Calculated properties

| Formula | System | Functional | Remark | Result |
|---|---|---|---|---|
| In-Ga-Zn oxide (amorphous, 3:2:1 metal atomic ratio) | O atom (bonded to 3 In; 3.24 Å from the defect) at an O vacancy holding two H (charge +2; as one H on metal and a hydroxyl; the missing O was bonded to 2 In and 1 Ga; nearest metals In at 2.0 Å, In at 2.1 Å, Ga at 2.8 Å, Ga at 3.0 Å and Ga at 3.4 Å) | r2SCAN meta-GGA | such values missed their lab check; a learned potential made the glass | ¹⁷O NMR quadrupolar coupling parameter C_Q 3.90 MHz; quadrupolar asymmetry 0.21 |
| amorphous gallium zinc oxide with an atomic Ga:Zn ratio of 5:1 | O atom (bonded to 3 Ga; 3.01 Å from the defect) at an O vacancy (charge +2; the missing O was bonded to 3 Ga; nearest metals Ga at 1.8 Å, Ga at 2.4 Å, Ga at 2.6 Å, Ga at 2.9 Å and Ga at 3.3 Å) | r2SCAN meta-GGA | such values missed their lab check; a learned potential made the glass; includes a lasting rearrangement of the glass | ¹⁷O NMR quadrupolar coupling parameter C_Q 6.95 MHz; quadrupolar asymmetry 0.34 |
| amorphous In-Ga-Zn oxide (In:Ga:Zn = 1:4:1) | O atom (bonded to 2 Ga and 2 Zn; 3.05 Å from the defect) at interstitial H (charge -1; as a hydroxyl; nearest metals Ga at 2.4 Å, Ga at 2.6 Å, Zn at 2.7 Å, Ga at 2.8 Å and In at 3.0 Å) | LAK on r²SCAN geometries | such values missed their lab check; a learned potential made the glass; it may ionize in a larger cell; metals trap two of the electrons, and in HSE06 such forms are almost never as stable as charge +1 | ¹⁷O NMR quadrupolar coupling parameter C_Q 1.36 MHz |
| In-Ga-Zn oxide (amorphous, 2:3:1 metal atomic ratio) | O atom (bonded to 2 In and 1 Zn; 2.28 Å from the defect) at an O vacancy holding one H (charge -1; as H on metal; the missing O was bonded to 2 In and 1 Ga; nearest metals In at 1.6 Å, Ga at 2.4 Å, In at 2.4 Å, Ga at 2.8 Å and Zn at 3.1 Å) | LAK on r²SCAN geometries | such values missed their lab check; a learned potential made the glass; metals trap two of the electrons, and in HSE06 such forms are almost never as stable as charge +1 | ¹⁷O NMR quadrupolar coupling parameter C_Q 2.92 MHz |
| amorphous indium gallium oxide with an atomic In:Ga ratio of 1:2 | O atom (bonded to 1 In and 2 Ga; 2.58 Å from the defect) at interstitial H (charge -1; as a hydroxyl; nearest metals In at 2.5 Å, In at 2.5 Å, Ga at 2.5 Å, Ga at 2.6 Å and In at 2.6 Å) | LAK on r²SCAN geometries | such values missed their lab check; a learned potential made the glass; metals trap two of the electrons, and in HSE06 such forms are almost never as stable as charge +1 | ¹⁷O NMR quadrupolar coupling parameter C_Q 4.69 MHz |
| amorphous indium zinc oxide with an atomic In:Zn ratio of 2:1 | O atom (bonded to 3 In and 1 Zn; 3.57 Å from the defect) at interstitial H (charge -1; as a hydroxyl; nearest metals Zn at 2.4 Å, In at 2.5 Å, Zn at 2.6 Å, In at 2.8 Å and In at 3.1 Å) | HSE06 on r²SCAN geometries | such values missed their lab check; a learned potential made the glass; metals trap two of the electrons, and in HSE06 such forms are almost never as stable as charge +1; includes a lasting rearrangement of the glass; the sign means little, as η is near 1 | ¹⁷O NMR quadrupolar coupling parameter C_Q -2.63 MHz |
| amorphous gallium zinc oxide with an atomic Ga:Zn ratio of 2:1 | O atom (bonded to 1 Ga and 3 Zn; 2.80 Å from the defect) at interstitial H (charge -1; as H on metal; nearest metals Ga at 1.5 Å, Ga at 2.6 Å, Ga at 2.8 Å, Ga at 3.1 Å and Zn at 3.1 Å) | HSE06 on r²SCAN geometries | such values missed their lab check; a learned potential made the glass; usually not the lowest form at this charge; includes a lasting rearrangement of the glass | ¹⁷O NMR quadrupolar coupling parameter C_Q 2.53 MHz |
| amorphous In-Zn oxide (In:Zn = 5:1) | O atom (bonded to 4 In; 2.69 Å from the defect) at an O vacancy holding one H (charge +1; as H on metal; the missing O was bonded to 4 In; nearest metals In at 2.1 Å, In at 2.2 Å, In at 2.2 Å, In at 2.4 Å and In at 3.8 Å) | r2SCAN meta-GGA | such values missed their lab check; a learned potential made the glass; includes a lasting rearrangement of the glass | ¹⁷O NMR quadrupolar coupling parameter C_Q -2.35 MHz; quadrupolar asymmetry 0.55 |
| amorphous In-Ga oxide (In:Ga = 2:1) | O atom (bonded to 1 In and 2 Ga; to 2 In and 2 Ga without the defect; 2.61 Å from the defect) at interstitial H (charge -1; as a hydroxyl; nearest metals In at 2.6 Å, In at 2.6 Å, In at 2.6 Å, Ga at 2.8 Å and In at 2.9 Å) | LAK on r²SCAN geometries | such values missed their lab check; a learned potential made the glass; it may ionize in a larger cell; metals trap two of the electrons, and in HSE06 such forms are almost never as stable as charge +1 | ¹⁷O NMR quadrupolar coupling parameter C_Q 4.80 MHz |
| amorphous indium gallium oxide with an atomic In:Ga ratio of 1:5 | O atom (bonded to 1 In and 2 Ga; 2.96 Å from the defect) at an O vacancy holding one H (charge +1; as H on metal; the missing O was bonded to 3 Ga; nearest metals Ga at 1.9 Å, Ga at 2.1 Å, Ga at 2.4 Å, Ga at 3.4 Å and Ga at 3.6 Å) | HSE06 on r²SCAN geometries | such values missed their lab check; a learned potential made the glass; includes a lasting rearrangement of the glass | ¹⁷O NMR quadrupolar coupling parameter C_Q 4.38 MHz |